Relaxed structures from a DFT study of Ga on As's site near the interface of Al2O3 on As-terminated GaAs(001)

They can include metastable forms and reference structures, such as a clean host or a free molecule. Learned potentials proposed many of the starting structures, and made any amorphous part.

A periodic cell (Al56As55Ga49H4O78, charge +3, net moment 1 μB), relaxed in r2SCAN:
242
Lattice="11.3358 0 0 0 11.3358 0 -0.0883 -0.3394 31.3893" pbc="T T T"
As 3.587 3.502 0.244
As 10.064 3.973 0.202
As 7.63 7.427 0.239
As 1.084 6.469 0.297
As 0.89 0.391 0.405
H 11.22 5.168 0.436
As 10.325 10.019 0.572
As 4.895 10.219 0.7
As 6.586 0.651 0.912
Ga 8.475 5.479 1.539
Ga 11.252 2.45 1.703
Ga 2.63 5.211 1.676
Ga 5.31 2.677 1.751
Ga 0.02 8.045 1.811
Ga 5.894 8.207 1.773
Ga 2.799 11.007 1.881
Ga 8.565 10.941 2.077
Ga 4.207 6.799 2.827
As 6.937 4.08 3.01
As 1.316 3.848 3.216
As 9.839 6.726 3.205
As 1.538 9.393 3.229
As 4.115 1.163 3.309
As 9.888 1.187 3.301
As 7.115 9.54 3.411
Ga 8.358 2.63 4.619
Ga 11.251 5.291 4.603
Ga 0.021 10.954 4.638
Ga 2.715 2.533 4.717
Ga 5.566 5.383 4.691
Ga 8.508 8.102 4.738
Ga 5.602 11.027 4.652
Ga 2.882 7.988 4.771
As 7.023 1.127 6.027
As 1.359 1.051 6.089
As 4.181 3.937 6.075
As 9.828 3.936 6.059
As 1.348 6.662 6.073
As 7.023 6.731 6.101
As 4.215 9.569 6.064
As 9.93 9.569 6.062
Ga 8.47 11.016 7.441
Ga 5.621 2.509 7.484
Ga 11.243 2.473 7.473
Ga 2.772 5.312 7.536
Ga 8.44 5.306 7.526
Ga 11.313 8.145 7.489
Ga 5.623 8.18 7.508
Ga 2.778 10.98 7.509
As 4.213 1.081 8.881
As 9.856 1.067 8.895
As 1.342 3.872 8.893
As 7.018 3.902 8.912
As 9.872 6.745 8.887
As 4.198 6.761 8.9
As 1.38 9.544 8.901
As 7.064 9.598 8.872
Ga 2.781 2.481 10.313
Ga 8.44 2.479 10.32
Ga 11.266 5.3 10.307
Ga 5.617 5.352 10.31
Ga 2.791 8.153 10.345
Ga 8.456 8.157 10.299
Ga 5.655 11.021 10.295
Ga 11.276 10.954 10.295
As 1.371 1.021 11.677
As 4.205 3.938 11.697
As 9.816 3.922 11.724
As 1.36 6.702 11.715
As 7.062 6.736 11.726
As 4.237 9.605 11.69
As 9.849 9.556 11.724
As 7.062 1.068 11.752
Ga 11.247 2.436 13.021
Ga 5.664 2.569 13.098
Ga 11.235 8.086 13.101
Ga 5.661 8.2 13.083
Ga 2.837 11.01 13.123
Ga 2.78 5.309 13.159
Ga 8.412 5.311 13.225
Ga 8.469 10.964 13.19
As 1.333 3.776 14.426
As 1.385 9.488 14.418
As 9.895 1.084 14.536
As 4.23 1.205 14.469
As 4.263 6.811 14.494
As 9.88 6.707 14.628
As 6.999 9.57 14.609
As 7.002 3.893 14.674
Ga 0.176 11.066 15.805
Ga 11.203 5.036 15.9
Ga 2.813 8.186 15.917
Ga 5.614 11.158 15.899
Ga 2.775 2.516 15.978
Ga 5.446 5.305 16.018
Ga 8.414 8.127 16.037
Ga 8.51 2.459 16.067
As 1.884 6.081 16.997
As 9.946 9.724 17.075
As 3.684 10.206 17.148
As 1.842 0.629 17.382
As 3.657 4.359 17.436
As 7.072 0.988 17.498
As 10.12 3.576 17.485
As 7.018 6.659 17.498
H 6.052 2.1 17.759
H 1.394 6.324 18.408
Al 8.699 5.201 18.574
Al 10.051 9.857 19.452
Al 4.252 10.266 19.501
O 9.74 6.118 19.657
Al 6.392 7.404 19.719
O 10.913 8.335 19.939
O 5.071 8.734 20.005
O 8.419 10.162 20.035
O 5.333 0.295 20.073
O 8.19 4.34 20.131
O 2.733 1.981 20.245
O 2.244 7.498 20.214
O 2.581 10.322 20.163
Al 7.273 0.122 20.304
Al 1.489 0.574 20.425
O 5.481 3.249 20.399
O 5.137 6.259 20.441
Al 1.209 9.074 20.385
O 0.074 10.662 20.392
O 8.252 1.604 20.543
Al 4.449 1.795 20.568
O 0.266 1.962 20.596
O 0.36 4.634 20.594
Al 3.947 7.552 20.7
Al 7.247 3.074 20.8
O 2.849 4.686 20.788
Al 1.554 5.914 20.763
O 7.754 7.764 20.768
Al 1.541 3.271 20.917
Al 9.895 4.76 20.901
Al 9.602 7.422 20.889
Al 4.598 4.698 21.12
Al 9.989 1.666 21.275
Al 7.869 9.209 21.888
O 9.698 3.275 22.049
O 9.743 6.064 22.14
O 9.614 8.915 22.113
O 7.227 10.899 22.101
O 1.073 9.059 22.16
O 1.783 0.611 22.28
O 4.403 1.701 22.335
O 3.769 7.713 22.435
Al 10.946 10.123 22.39
O 10.154 0.403 22.484
O 1.329 6.372 22.483
O 7.014 2.909 22.576
O 4.852 4.523 22.838
O 1.491 3.44 22.863
O 4.164 10.244 22.93
Al 3.42 0.389 23.02
Al 2.076 7.911 23.013
O 6.683 8.509 23.164
Al 4.939 8.803 23.265
Al 5.453 2.618 23.429
Al 8.573 3.066 23.401
Al 1.357 1.8 23.554
Al 7.516 0.225 23.737
Al 1.326 5.056 23.665
Al 9.542 5.941 23.861
O 8.642 1.55 24.216
O 11.208 10.326 24.191
O 6.014 0.935 24.346
O 8.503 4.517 24.35
O 8.771 7.394 24.444
Al 10.048 0.409 24.513
O 2.75 1.137 24.494
O 8.661 10.412 24.542
O -0.028 1.799 24.591
Al 4.614 5.062 24.57
O 11.11 5.364 24.608
O 2.77 5.608 24.561
O 2.068 8.478 24.672
Al 6.74 7.667 24.819
O 4.988 3.332 24.944
O 4.93 8.238 24.938
O 6.292 5.935 25.012
Al 9.13 8.89 25.328
Al 0.789 9.517 25.4
Al 7.509 4.896 25.815
Al 3.494 9.003 25.81
O 4.26 10.598 25.948
Al 5.624 0.369 25.983
Al 2.866 0.542 26.177
Al 2.736 6.045 26.339
O 7.582 8.518 26.252
O 10.737 8.748 26.294
Al -0.007 1.976 26.358
Al 10.834 5.128 26.414
O 1.919 10.344 26.403
O 10.305 0.523 26.507
O 4.145 5.042 26.478
O 9.01 5.601 26.602
Al 4.744 3.395 26.713
O 4.473 1.524 26.828
O 1.703 1.857 26.828
O 7.011 0.07 26.911
O 10.645 3.474 26.945
O 1.137 5.629 26.938
O 6.576 3.854 26.968
O 3.172 7.68 26.971
Al 7.721 8.387 27.972
Al 11.124 8.685 28.107
Al 10.324 0.315 28.277
O 3.781 3.157 28.421
Al 8.846 5.64 28.378
O 7.428 6.712 28.461
Al 6.957 0.131 28.624
Al 1.735 2.356 28.563
O 9.411 8.593 28.618
Al 4.462 1.401 28.727
Al 6.839 3.568 28.723
O 10.558 5.506 28.675
O 1.045 7.616 28.698
O 0.199 10.346 28.676
O 11.168 1.786 28.761
Al 2.972 7.705 28.765
Al 10.558 3.554 28.913
O 8.537 3.977 28.9
Al 1.056 5.738 28.857
O 5.158 -0.233 28.968
O 6.263 1.931 28.994
O 8.803 0 29.14
O 2.672 0.894 29.073
O 1.069 3.898 29.11
O 2.909 5.898 29.11
O 7.099 9.516 29.209
O 4.855 7.781 29.296
O 5.692 4.851 29.434
O 2.963 9.429 29.375
Al 1.77 10.743 29.535
Al 3.921 4.491 29.623
Al 6.129 6.573 29.724
Al 4.791 9.549 29.704
Al 8.79 9.69 29.963
H 6.863 0.537 30.852

A periodic cell (Al56As55Ga49H4O78, charge +4), relaxed in r2SCAN:
242
Lattice="11.3358 0 0 0 11.3358 0 -0.0883 -0.3394 31.3893" pbc="T T T"
As 3.563 3.474 0.237
As 10.066 3.987 0.212
As 7.628 7.428 0.241
As 1.052 6.436 0.296
As 0.889 0.39 0.403
H 11.228 5.161 0.516
As 10.325 10.02 0.575
As 4.898 10.227 0.697
As 6.588 0.659 0.911
Ga 8.46 5.489 1.546
Ga 11.257 2.445 1.699
Ga 5.3 2.683 1.739
Ga 2.642 5.212 1.662
Ga 0.011 8.045 1.808
Ga 5.899 8.221 1.77
Ga 2.801 11.01 1.874
Ga 8.565 10.948 2.073
Ga 4.199 6.805 2.785
As 6.921 4.092 3.006
As 1.32 3.856 3.206
As 9.835 6.73 3.21
As 1.551 9.381 3.219
As 4.114 1.166 3.304
As 9.889 1.192 3.3
As 7.118 9.548 3.411
Ga 8.352 2.645 4.604
Ga 11.254 5.292 4.597
Ga 0.029 10.953 4.624
Ga 5.602 11.036 4.646
Ga 2.716 2.54 4.708
Ga 5.548 5.418 4.682
Ga 8.51 8.113 4.739
Ga 2.905 7.977 4.764
As 7.024 1.138 6.017
As 1.36 1.058 6.079
As 4.179 3.949 6.065
As 9.826 3.944 6.051
As 1.351 6.667 6.064
As 7.024 6.744 6.099
As 4.218 9.577 6.058
As 9.934 9.579 6.061
Ga 8.471 11.032 7.429
Ga 5.621 2.523 7.467
Ga 11.243 2.481 7.458
Ga 2.772 5.321 7.526
Ga 8.44 5.319 7.514
Ga -0.014 8.148 7.478
Ga 5.627 8.192 7.501
Ga 2.781 10.986 7.494
As 4.212 1.096 8.865
As 9.855 1.082 8.887
As 1.341 3.884 8.881
As 7.016 3.916 8.899
As 4.197 6.772 8.889
As 9.873 6.755 8.878
As 1.383 9.555 8.891
As 7.062 9.614 8.863
Ga 2.787 2.496 10.301
Ga 8.44 2.499 10.309
Ga 11.269 5.315 10.302
Ga 5.614 5.361 10.301
Ga 2.793 8.165 10.338
Ga 8.457 8.17 10.286
Ga 5.649 11.034 10.289
Ga 11.278 10.968 10.28
As 1.376 1.04 11.655
As 7.052 1.093 11.737
As 9.814 3.942 11.721
As 4.196 3.958 11.686
As 1.367 6.714 11.707
As 7.054 6.753 11.705
As 4.232 9.622 11.688
As 9.849 9.571 11.706
Ga 11.261 2.453 13.012
Ga 5.664 2.591 13.1
Ga 11.231 8.105 13.099
Ga 5.661 8.205 13.082
Ga 2.826 11.033 13.124
Ga 2.781 5.329 13.169
Ga 8.408 5.342 13.22
Ga 8.468 10.976 13.175
As 1.334 3.796 14.42
As 1.384 9.497 14.411
As 9.887 1.103 14.503
As 4.206 1.239 14.456
As 4.258 6.834 14.492
As 9.883 6.732 14.621
As 6.988 9.6 14.587
As 6.989 3.936 14.658
Ga 0.16 11.073 15.826
Ga 5.606 -0.15 15.879
Ga 11.2 5.06 15.901
Ga 2.815 8.213 15.925
Ga 2.767 2.543 15.991
Ga 8.513 2.484 16.029
Ga 5.446 5.338 16.033
Ga 8.425 8.175 16.067
As 1.882 6.107 16.99
As 9.907 9.791 17.074
As 3.688 10.237 17.147
As 1.839 0.647 17.381
As 7.115 0.988 17.42
As 3.649 4.39 17.443
As 10.115 3.587 17.461
As 7.027 6.679 17.5
H 6.124 2.094 17.796
H 1.381 6.369 18.39
Al 8.7 5.201 18.579
Al 10.042 9.858 19.457
Al 4.26 10.264 19.509
O 9.744 6.108 19.66
Al 6.391 7.4 19.733
O 10.903 8.334 19.932
O 5.067 8.726 20.001
O 8.409 10.15 20.049
O 5.363 0.29 20.073
O 8.197 4.323 20.121
O 2.741 1.967 20.245
O 2.239 7.485 20.211
O 2.585 10.316 20.155
Al 7.273 0.093 20.385
Al 1.492 0.564 20.439
O 5.483 3.244 20.398
O 5.136 6.254 20.441
Al 1.204 9.067 20.382
O 0.077 10.657 20.386
O 8.242 1.584 20.539
Al 4.458 1.788 20.574
O 0.269 1.953 20.596
O 0.363 4.622 20.592
Al 3.941 7.544 20.702
Al 7.249 3.064 20.803
O 2.851 4.675 20.79
Al 1.555 5.903 20.775
O 7.755 7.749 20.781
Al 1.545 3.26 20.922
Al 9.898 4.749 20.906
Al 9.606 7.413 20.893
Al 4.601 4.691 21.127
Al 9.992 1.651 21.276
Al 7.871 9.175 21.925
O 9.693 3.259 22.045
O 9.743 6.052 22.143
O 9.62 8.897 22.123
O 7.233 10.871 22.143
O 1.073 9.05 22.157
O 1.79 0.601 22.285
O 4.411 1.688 22.338
O 3.764 7.704 22.436
Al 10.947 10.11 22.4
O 10.153 0.388 22.483
O 1.325 6.362 22.489
O 7.017 2.893 22.576
O 4.857 4.513 22.841
O 1.493 3.43 22.864
O 4.18 10.236 22.914
Al 3.427 0.376 23.027
Al 2.072 7.901 23.018
O 6.678 8.483 23.177
Al 4.934 8.788 23.274
Al 5.457 2.607 23.436
Al 8.575 3.05 23.405
Al 1.362 1.791 23.56
Al 1.324 5.045 23.672
Al 7.52 0.211 23.774
Al 9.54 5.929 23.866
O 8.648 1.537 24.226
O 11.218 10.321 24.195
O 8.501 4.504 24.349
O 6.015 0.928 24.356
O 8.771 7.382 24.45
Al 10.055 0.397 24.525
O 2.754 1.124 24.498
O -0.025 1.791 24.592
Al 4.613 5.051 24.573
O 11.108 5.354 24.613
O 2.771 5.599 24.561
O 8.67 10.395 24.559
O 2.067 8.471 24.676
Al 6.732 7.651 24.833
O 4.987 3.322 24.948
O 4.923 8.227 24.947
O 6.287 5.921 25.018
Al 9.129 8.871 25.343
Al 0.789 9.507 25.408
Al 7.506 4.88 25.816
Al 3.49 8.995 25.82
O 4.258 10.589 25.948
Al 5.62 0.362 25.992
Al 2.865 0.532 26.183
Al 2.736 6.038 26.338
O 7.579 8.502 26.262
O 10.738 8.736 26.302
Al -0.004 1.969 26.359
Al 10.833 5.123 26.421
O 1.921 10.331 26.414
O 10.311 0.514 26.509
O 4.141 5.032 26.485
O 9.004 5.588 26.602
Al 4.741 3.386 26.716
O 4.472 1.516 26.835
O 1.705 1.849 26.829
O 7.013 0.06 26.91
O 10.646 3.466 26.944
O 1.139 5.622 26.94
O 6.573 3.842 26.974
O 3.169 7.669 26.979
Al 7.718 8.373 27.983
Al 11.123 8.674 28.114
Al 10.325 0.308 28.279
O 3.769 3.146 28.425
Al 8.842 5.625 28.377
O 7.427 6.699 28.471
Al 6.957 0.122 28.622
Al 1.749 2.355 28.563
O 9.41 8.584 28.625
Al 4.462 1.39 28.731
Al 6.839 3.556 28.728
O 10.557 5.497 28.662
O 1.044 7.607 28.709
O 0.197 10.336 28.682
O 11.167 1.78 28.766
Al 2.972 7.695 28.771
Al 10.562 3.544 28.899
O 8.538 3.963 28.909
Al 1.055 5.73 28.855
O 5.159 -0.244 28.965
O 6.261 1.921 28.999
O 8.803 -0.006 29.142
O 2.673 0.883 29.071
O 1.068 3.891 29.111
O 2.905 5.892 29.131
O 7.098 9.508 29.217
O 4.856 7.771 29.3
O 5.689 4.837 29.443
O 2.964 9.419 29.383
Al 1.771 10.733 29.528
Al 3.916 4.479 29.629
Al 6.125 6.559 29.728
Al 4.795 9.54 29.702
Al 8.791 9.686 29.963
H 6.865 0.544 30.852

A periodic cell (Al56As55Ga49H4O78, charge -1, net moment 1 μB), relaxed in r2SCAN:
242
Lattice="11.3358 0 0 0 11.3358 0 -0.0883 -0.3394 31.3893" pbc="T T T"
As 9.688 3.54 0.041
As 3.591 3.429 0.22
As 7.684 7.457 0.18
As 1.728 7.04 0.305
As 0.914 0.419 0.381
As 10.377 10.031 0.552
As 4.924 10.194 0.725
As 6.624 0.642 0.882
Ga 8.705 5.409 1.343
Ga 11.218 2.555 1.604
Ga 5.412 2.726 1.714
Ga 2.842 5.283 1.69
Ga 0.174 8.135 1.833
Ga 5.945 8.167 1.817
Ga 2.829 11.047 1.879
Ga 8.632 10.983 2.06
As 7.1 4.09 2.944
Ga 4.321 6.74 2.927
As 1.354 3.893 3.098
As 9.942 6.74 3.099
As 4.19 1.211 3.275
As 9.976 1.216 3.272
As 1.545 9.535 3.309
As 7.191 9.571 3.384
Ga 8.439 2.651 4.543
Ga 0.01 5.33 4.545
Ga 2.758 2.605 4.643
Ga 5.686 5.406 4.56
Ga 3.032 8.031 4.616
Ga 0.059 11.034 4.637
Ga 5.666 11.056 4.639
Ga 8.6 8.112 4.674
As 7.093 1.171 6.003
As 4.264 3.985 6.013
As 9.896 3.981 6.018
As 1.442 6.741 6.003
As 9.985 9.598 6.046
As 1.429 1.123 6.076
As 7.111 6.747 6.061
As 4.262 9.618 6.052
Ga 11.306 2.532 7.44
Ga 5.66 2.553 7.432
Ga 0.055 8.164 7.436
Ga 5.698 8.215 7.445
Ga 8.521 11.044 7.41
Ga 2.838 5.362 7.455
Ga 8.514 5.356 7.489
Ga 2.856 11.032 7.477
As 4.274 1.13 8.878
As 9.914 1.108 8.874
As 1.41 3.932 8.868
As 7.076 3.939 8.881
As 4.263 6.797 8.866
As 9.944 6.787 8.873
As 1.435 9.586 8.873
As 7.113 9.629 8.863
Ga 2.835 2.525 10.291
Ga 8.487 2.518 10.295
Ga -0.007 5.347 10.284
Ga 5.674 5.383 10.281
Ga 2.845 8.188 10.304
Ga 8.517 8.193 10.281
Ga -0.008 10.985 10.271
Ga 5.701 11.054 10.283
As 1.415 1.064 11.669
As 7.114 1.101 11.749
As 4.256 3.977 11.695
As 9.866 3.974 11.708
As 1.415 6.741 11.71
As 7.109 6.772 11.72
As 4.268 9.639 11.685
As 9.898 9.594 11.729
Ga 11.27 2.47 13.005
Ga 5.706 2.594 13.096
Ga 11.283 8.112 13.105
Ga 5.703 8.242 13.071
Ga 2.853 11.031 13.128
Ga 2.823 5.34 13.156
Ga 8.466 5.357 13.23
Ga 8.513 11.003 13.206
As 1.374 3.794 14.428
As 9.969 1.113 14.541
As 4.276 1.214 14.478
As 4.309 6.838 14.498
As 1.398 9.52 14.455
As 7.052 9.566 14.614
As 7.05 3.916 14.679
As 9.92 6.754 14.663
Ga 11.237 5.056 15.899
Ga 2.843 8.2 15.913
Ga 0.127 10.996 15.902
Ga 5.671 11.155 15.903
Ga 2.808 2.514 15.983
Ga 5.497 5.33 16.02
Ga 8.542 2.449 16.075
Ga 8.547 8.246 16.122
As 1.928 6.085 17.004
As 3.713 10.217 17.156
As 9.597 10.16 17.151
As 1.864 0.631 17.396
As 3.708 4.363 17.436
As 7.045 1.042 17.545
As 10.134 3.605 17.495
As 7.052 6.7 17.509
H 5.946 2.127 17.715
H 1.444 6.316 18.421
Al 8.69 5.202 18.588
Al 10.024 9.829 19.421
Al 4.225 10.247 19.51
O 9.723 6.099 19.698
Al 6.375 7.379 19.73
O 10.881 8.314 19.968
O 5.044 8.715 20.026
O 5.296 0.274 20.098
O 8.17 4.317 20.147
O 8.388 10.112 20.118
O 2.216 7.473 20.247
O 2.555 10.293 20.182
Al 7.254 0.109 20.294
O 2.706 1.969 20.282
Al 1.459 0.552 20.431
O 5.458 3.229 20.424
Al 1.172 9.055 20.408
O 0.047 10.636 20.424
O 5.108 6.241 20.459
O 8.241 1.583 20.568
Al 4.424 1.775 20.585
O 0.238 1.944 20.617
O 0.335 4.61 20.633
Al 3.922 7.536 20.723
Al 7.227 3.049 20.814
O 2.821 4.663 20.819
Al 1.526 5.891 20.798
O 7.723 7.726 20.803
Al 9.867 4.739 20.928
Al 9.573 7.405 20.926
Al 1.512 3.246 20.96
Al 4.573 4.679 21.138
Al 9.966 1.64 21.298
Al 7.846 9.217 21.874
O 9.672 3.251 22.075
O 7.187 10.903 22.12
O 9.709 6.037 22.173
O 9.584 8.886 22.154
O 1.046 9.032 22.184
O 1.748 0.6 22.301
O 4.378 1.68 22.354
Al 10.915 10.103 22.403
O 10.125 0.383 22.506
O 1.298 6.345 22.517
O 3.739 7.696 22.457
O 6.988 2.88 22.591
O 1.455 3.417 22.906
O 4.83 4.512 22.852
O 4.127 10.229 22.929
Al 3.383 0.373 23.036
Al 2.046 7.884 23.043
O 6.645 8.51 23.172
Al 4.903 8.794 23.289
Al 8.545 3.039 23.426
Al 5.43 2.583 23.453
Al 1.318 1.773 23.602
Al 1.287 5.038 23.718
Al 7.487 0.203 23.757
Al 9.499 5.913 23.897
O 8.612 1.525 24.24
O 11.179 10.3 24.205
O 5.988 0.913 24.373
O 8.452 4.49 24.365
O 8.726 7.376 24.445
O 2.725 1.108 24.513
Al 10.019 0.38 24.559
O -0.063 1.762 24.64
Al 4.579 5.041 24.589
O 11.059 5.338 24.633
O 2.743 5.599 24.586
O 8.63 10.389 24.553
O 2.033 8.454 24.697
Al 6.708 7.649 24.821
O 4.934 3.302 24.949
O 6.259 5.918 25.01
O 4.891 8.218 24.956
Al 9.095 8.865 25.337
Al 0.752 9.494 25.424
Al 7.463 4.877 25.842
Al 3.452 8.981 25.856
Al 5.596 0.343 26.017
O 4.235 10.57 25.96
Al 2.842 0.53 26.209
O 7.539 8.513 26.241
O 10.696 8.717 26.3
Al -0.065 1.935 26.436
Al 2.73 6.023 26.395
O 1.895 10.327 26.404
O 10.26 0.455 26.518
O 4.143 5.026 26.472
Al 10.769 5.085 26.463
O 8.956 5.61 26.589
Al 4.709 3.365 26.729
O 4.443 1.496 26.837
O 1.677 1.855 26.813
O 6.983 0.042 26.938
O 10.555 3.434 26.945
O 1.11 5.564 26.893
O 6.529 3.82 26.969
O 3.134 7.664 27.017
Al 7.661 8.373 27.965
Al 11.068 8.634 28.129
Al 10.279 0.242 28.303
O 3.746 3.139 28.401
Al 8.798 5.665 28.376
O 7.34 6.697 28.407
Al 1.699 2.328 28.559
O 10.527 5.495 28.599
O 9.352 8.528 28.615
Al 6.924 0.091 28.661
O 11.152 1.731 28.685
Al 6.791 3.561 28.747
O 0.988 7.549 28.674
O 0.171 10.288 28.669
Al 4.429 1.388 28.769
Al 1.02 5.672 28.767
O 8.462 4.023 28.868
Al 2.911 7.662 28.855
O 5.119 -0.253 28.986
O 2.637 0.859 29.027
O 6.226 1.916 28.986
Al 10.491 3.511 29.047
O 2.858 5.815 28.998
O 1.016 3.862 29.101
O 8.766 -0.099 29.151
O 7.027 9.478 29.197
O 4.788 7.74 29.342
O 5.645 4.846 29.435
O 2.928 9.42 29.352
Al 3.881 4.454 29.638
Al 1.735 10.719 29.556
Al 6.1 6.564 29.743
Al 4.746 9.524 29.735
Al 8.714 9.574 30.037
H 6.912 0.488 30.816
H 0.571 5.872 30.928

A periodic cell (Al56As55Ga49H4O78, charge -2), relaxed in r2SCAN:
242
Lattice="11.3358 0 0 0 11.3358 0 -0.0883 -0.3394 31.3893" pbc="T T T"
As 9.617 3.428 0.018
As 3.647 3.365 0.185
As 1.059 6.438 0.225
As 7.682 7.388 0.201
As 0.91 0.407 0.372
H 11.273 5.453 0.477
As 10.368 10.019 0.527
As 4.925 10.158 0.739
As 6.621 0.602 0.891
Ga 8.628 5.294 1.372
Ga 11.173 2.497 1.61
Ga 2.771 5.247 1.638
Ga 5.429 2.677 1.739
Ga 0.088 8.068 1.776
Ga 5.895 8.084 1.816
Ga 2.809 11.004 1.879
Ga 8.608 10.919 2.065
Ga 4.25 6.68 2.907
As 7.128 3.968 2.987
As 1.337 3.821 3.093
As 9.887 6.68 3.106
As 1.463 9.486 3.249
As 9.96 1.141 3.278
As 4.173 1.159 3.279
As 7.159 9.497 3.378
Ga 5.622 5.378 4.382
Ga 8.441 2.557 4.543
Ga -0.011 5.277 4.532
Ga 2.964 7.985 4.479
Ga 0.025 10.96 4.603
Ga 5.64 10.987 4.639
Ga 2.741 2.547 4.656
Ga 8.548 8.033 4.691
As 7.07 1.103 6.006
As 4.273 3.943 5.978
As 9.88 3.918 6.01
As 7.047 6.645 6.026
As 1.427 6.701 5.973
As 4.207 9.535 6.008
As 9.956 9.532 6.037
As 1.401 1.045 6.061
Ga 5.623 2.503 7.409
Ga 11.291 2.471 7.42
Ga 2.83 5.307 7.405
Ga 0.035 8.097 7.414
Ga 5.665 8.142 7.394
Ga 8.498 10.979 7.4
Ga 8.479 5.308 7.457
Ga 2.843 10.962 7.451
As 1.399 3.882 8.844
As 4.238 6.741 8.85
As 7.078 9.56 8.841
As 4.252 1.07 8.866
As 9.894 1.052 8.866
As 7.055 3.881 8.868
As 9.917 6.729 8.859
As 1.412 9.529 8.861
Ga 2.819 2.476 10.27
Ga 8.468 2.47 10.278
Ga -0.023 5.295 10.26
Ga 5.656 5.333 10.26
Ga 2.826 8.136 10.286
Ga 8.495 8.141 10.262
Ga -0.023 10.934 10.256
Ga 5.683 10.998 10.264
As 1.398 1.019 11.662
As 7.096 1.052 11.739
As 4.239 3.93 11.688
As 9.851 3.927 11.698
As 1.396 6.693 11.702
As 7.09 6.723 11.714
As 9.877 9.547 11.721
As 4.251 9.589 11.678
Ga 11.258 2.431 12.998
Ga 5.695 2.552 13.086
Ga 2.809 5.298 13.146
Ga 11.27 8.071 13.095
Ga 5.691 8.199 13.065
Ga 2.842 10.989 13.118
Ga 8.456 5.315 13.219
Ga 8.501 10.966 13.198
As 1.359 3.758 14.43
As 9.956 1.081 14.543
As 4.266 1.175 14.476
As 4.295 6.799 14.5
As 1.386 9.483 14.455
As 7.039 9.531 14.613
As 7.04 3.879 14.678
As 9.908 6.717 14.662
Ga 11.229 5.027 15.904
Ga 2.834 8.168 15.915
Ga 0.118 10.968 15.9
Ga 5.662 11.122 15.906
Ga 2.801 2.482 15.976
Ga 5.49 5.297 16.022
Ga 8.536 2.426 16.081
Ga 8.538 8.216 16.118
As 1.924 6.052 17.017
As 9.592 10.128 17.155
As 3.702 10.192 17.168
As 1.855 0.609 17.398
As 3.703 4.326 17.439
As 10.117 3.595 17.513
As 7.044 6.686 17.52
As 7.043 1.012 17.553
H 5.945 2.097 17.727
H 1.444 6.278 18.438
Al 8.695 5.214 18.611
Al 10.031 9.845 19.43
Al 4.23 10.271 19.519
O 9.731 6.117 19.718
Al 6.386 7.399 19.737
O 10.891 8.333 19.983
O 5.057 8.74 20.035
O 5.296 0.301 20.108
O 8.4 10.143 20.132
O 8.174 4.347 20.177
O 2.564 10.318 20.2
Al 7.261 0.139 20.294
O 2.712 1.993 20.294
O 2.223 7.497 20.253
Al 1.465 0.577 20.447
O 5.466 3.257 20.442
Al 1.18 9.08 20.417
O 0.056 10.659 20.427
O 5.114 6.266 20.467
O 8.244 1.615 20.578
Al 4.429 1.804 20.6
O 0.244 1.97 20.631
O 0.343 4.635 20.653
Al 3.93 7.563 20.726
Al 7.232 3.079 20.841
O 2.83 4.687 20.832
Al 1.536 5.916 20.813
O 7.736 7.754 20.806
Al 9.584 7.427 20.946
Al 1.519 3.271 20.982
Al 9.875 4.767 20.957
Al 4.582 4.708 21.158
Al 9.97 1.67 21.312
Al 7.859 9.25 21.878
O 9.68 3.277 22.095
O 7.195 10.936 22.129
O 9.726 6.064 22.204
O 9.594 8.914 22.164
O 1.052 9.059 22.192
O 1.756 0.634 22.318
O 4.387 1.714 22.369
Al 10.922 10.132 22.418
O 10.13 0.409 22.511
O 1.312 6.372 22.532
O 3.748 7.73 22.459
O 6.998 2.915 22.616
O 1.465 3.45 22.925
O 4.842 4.556 22.87
O 4.145 10.264 22.929
Al 3.393 0.403 23.05
Al 2.057 7.915 23.05
O 6.662 8.537 23.167
Al 4.922 8.827 23.283
Al 5.441 2.604 23.479
Al 8.557 3.074 23.452
Al 1.332 1.806 23.628
Al 1.293 5.072 23.746
Al 7.501 0.232 23.769
Al 9.526 5.944 23.938
O 11.198 10.342 24.213
O 8.624 1.554 24.251
O 6.003 0.948 24.388
O 8.472 4.524 24.39
O 2.742 1.135 24.527
O 8.737 7.413 24.457
Al 10.034 0.417 24.582
Al 4.594 5.076 24.61
O 2.752 5.63 24.606
O 8.646 10.419 24.562
O -0.054 1.803 24.656
O 11.088 5.391 24.682
O 2.05 8.504 24.695
Al 6.726 7.683 24.825
O 4.911 8.259 24.948
O 4.929 3.333 24.963
O 6.277 5.952 25.025
Al 9.107 8.898 25.355
Al 0.769 9.536 25.435
Al 3.475 9.025 25.84
Al 7.486 4.921 25.872
Al 5.609 0.389 26.041
O 4.254 10.611 25.968
Al 2.86 0.576 26.236
O 7.544 8.555 26.247
O 10.715 8.75 26.303
Al 2.732 6.042 26.414
O 1.914 10.367 26.412
O 10.272 0.49 26.514
Al -0.053 1.983 26.465
O 4.16 5.064 26.49
Al 10.808 5.152 26.553
O 8.97 5.666 26.613
Al 4.716 3.4 26.748
O 1.699 1.918 26.8
O 4.458 1.537 26.863
O 6.998 0.082 26.952
O 10.561 3.483 26.961
O 6.541 3.85 26.975
O 1.145 5.611 26.979
O 3.166 7.696 26.984
Al 7.665 8.414 27.973
Al 11.087 8.669 28.138
Al 10.297 0.279 28.298
O 3.718 3.187 28.405
Al 8.809 5.718 28.408
O 7.341 6.74 28.405
Al 1.746 2.392 28.55
O 11.181 1.763 28.648
O 10.541 5.55 28.605
O 9.363 8.57 28.606
Al 6.933 0.144 28.678
O 1.039 7.631 28.689
O 0.182 10.327 28.66
Al 4.433 1.438 28.832
Al 6.806 3.602 28.759
Al 2.963 7.718 28.786
O 8.47 4.073 28.878
O 5.131 -0.209 29.005
O 2.639 0.881 28.996
O 6.237 1.96 28.996
Al 1.033 5.754 28.964
O 8.783 -0.045 29.141
Al 10.511 3.53 29.06
O 1.027 3.894 29.134
O 2.908 5.902 29.085
O 7.05 9.525 29.209
O 4.823 7.797 29.306
O 5.648 4.878 29.424
O 2.945 9.444 29.371
Al 1.743 10.75 29.551
Al 3.893 4.49 29.667
Al 6.107 6.594 29.745
Al 4.767 9.566 29.754
Al 8.737 9.64 30.018
H 6.925 0.463 30.828
